Formula; Symmetry; System; Method; Surface energy [J/m²]
orthorhombic PrNb3O9; Pna2_1, #33; (011)-oriented surface; r²SCAN; 1.15
tetragonal Sm5Ag2Sb; I4/mcm, #140; (114)-oriented surface; r2SCAN+rVV10; 1.14
tetragonal CuTl2Pb2; P4bm, #100; (102)-oriented surface; r²SCAN; 0.39
monoclinic BiHgO2Cl; C2/m, #12; (110)-oriented surface; r2SCAN+D4; 0.42
tetragonal Pd2AuIn; P4/mmm, #123; (212)-oriented surface; r²SCAN; 1.30
hexagonal Ti3W10C13; P-6, #174; (10-10)-oriented surface; r²SCAN; 2.89
trigonal TiFeOs2Al2; P-3m1, #164; (0001)-oriented surface; r²SCAN; 2.27
HfGaAl2; I4/mmm; (101) surface; r²SCAN; 1.65